crystal  method  remark  specific resistance (resistance × area) [fΩ m²]  R̄ [%]  specific Landauer conductance (per unit area) [×10¹⁵ S/m²]
[010]-tilt symmetric (104) grain boundary in WSi₂ (C11b structure)  PBEsol with spin–orbit coupling + Landauer transport  the same calculation in r2SCAN missed its lab check on pure metals' clean boundaries; sensitive to the cell, as the crystal has few channels; may not be converged  9.56  61.3  0.06413